Simulation summary

rev-vdW-DF2 gives the band of the O-H stretch of hydrogen-bonded OH bonded to Si (the higher in wavenumber of 2 such; one mode per cell) at the reacting site after the step O-H* + HfCp(NMe2)3 → O-Hf(C5H5)(NMe2)2* + HNMe2 on alpha-cristobalite SiO2 (101) surface carrying 4.9 × 10¹⁴ single silanols/cm² (1.6 nm² cell) (remark: not checked against measurements; the product may have lower forms) an infrared intensity (per cell, field normal to the surface) of 17 km/mol. HSE06 on r²SCAN geometries gives an In atom (bonded to 6 O; to 5 O without the defect; 2.71 Å from the defect) at interstitial H (charge +1; as a hydroxyl; nearest metals Zn at 2.4 Å, Zn at 2.5 Å, In at 2.6 Å, Ga at 2.6 Å and In at 2.7 Å) in amorphous InGaZnO_x (In/Ga/Zn molar ratio 1/3/2) (remark: such values missed their lab check, which had only other elements; a learned potential made the glass) a quadrupole coupling C_Q of ¹¹⁵In of -319 MHz. transition-state theory on PBEsol gives a single Ru adatom at an A step (with a square microfacet), with Ti in every third site of its edge, of Ru(0001) (remark: the same calculation in r2SCAN+rVV10 missed its lab check on barriers; the adatom is metastable, as it's lower once it enters or rearranges the surface; the added element's arrangement is assumed) a rate per path of descending the step by a hop (25 °C) of 1.3e-08 s⁻¹, a rate per path of descending the step by a hop (100 °C) of 0.00017 s⁻¹, a rate per path of descending the step by a hop (250 °C) of 8.0 s⁻¹ and a rate per path of descending the step by a hop (400 °C) of 3100 s⁻¹. PBE0-D3(BJ)/SMD//B3LYP-D4 gives aqueous-phase scission of the germanium–silicon bond in GeHF2-SiH3 (a molecular model for SiGe) by the OH⁻ ion (3 further explicit waters, etchant at 1 mol/L, associative path) (remark: this method missed its lab check; in ωB97M-V/SMD it lies below a neighboring minimum, so is no barrier from that side) a Gibbs energy of the third transition state relative to the separated reactants (H transfer, 25 °C) of 75.4 kJ/mol.